When the reaction Ru(PhEt)(Et-chd) → Ru(PhEt)* + Et-chd* (Ru(PhEt)(Et-chd) = (1-ethyl-1,4-cyclohexadiene)(ethylbenzene)ruthenium) at a full inhibitor layer of pyridine (bound by pyridine → C5H4N* + ½ H2; 4.5 per nm²) on TiN(100) (clean surface) (1.78 nm² periodic slab model) is calculated with rev-vdW-DF2//r2SCAN+rVV10 (remark: not checked against measurements; a structure isn't fully relaxed; a surface atom is drawn up, over an unknown barrier; from a constrained structure, not a true saddle), the transition-state energy referenced to the reactants at infinite separation is 6.62 eV and the E<sub>TS</sub>(inhibited) − E<sub>TS</sub>(uninhibited), each at its best site is 6.23 eV. We ran r2SCAN+rVV10 on monoclinic P21/c HfO<sub>2</sub> co-doped with Ga (12.5%) and Ta (12.5%) on the cation sublattice (fully relaxed, single Hf<sub>24</sub>Ga<sub>4</sub>Ta<sub>4</sub>O<sub>64</sub> SQS) and found that its ECN(O) is 3.3 and its average bond length of O is 2.093 angstrom.